Computed values

According to r2SCAN with HSE06 band edges, O vacancy in Ca4LaO(BO3)3 (space group Cm) (site 2a at 0.17 0 0.08) has an emission width at 300 K (electron capture at charge +2) of 0.64 eV.

At the r2SCAN with HSE06 band edges level, Se vacancy in OsSbSe (space group P21/c) (remark: further charges may be stable) shows an emission width at 300 K (hole capture at charge -2) of 0.19 eV.

At the r2SCAN with HSE06 band edges level, a S vacancy (VS) in CuInSiS4 (space group I-4, No. 82) shows an emission width at 300 K (hole capture at charge -1) of 0.38 eV.

According to r2SCAN with HSE06 band edges, C on O's site in monoclinic Y2O3 (space group C2/m) (site 2a at 0 0 0) has an emission width at 300 K (hole capture at charge -1) of 0.58 eV.

According to r2SCAN with HSE06 band edges, a Sn atom occupying a Bi lattice site (SnBi) in bismuth indium sulfide (Bi3In5S12) (space group C2/m, No. 12) (site 4i at 0.45 0 0.29) has an emission width at 300 K (electron capture at charge 0) of 0.40 eV.

At the DD-RSH-CAM level, an Y interstitial (Y_i) in yttrium molybdenum oxide (Y6MoO12) (space group R-3, No. 148) (remark: further charges may be stable) shows an emission width at 300 K (hole capture at charge +2) of 0.72 eV.

At the r2SCAN with HSE06 band edges level, an O vacancy (VO) in magnesium titanium oxide (Mg2Ti3O8) (space group P63mc, No. 186) (site 6c at 0.16 0.84 0.27) (remark: further charges may be stable) shows an emission width at 300 K (hole capture at charge +1) of 0.58 eV.

At the r2SCAN with HSE06 band edges level, a F atom occupying an O lattice site (F_O) in scandium vanadate (space group Cmcm, No. 63) (site 8f at 0 0.24 0.04) (remark: further charges may be stable) shows an emission width at 300 K (hole capture at charge 0) of 0.76 eV.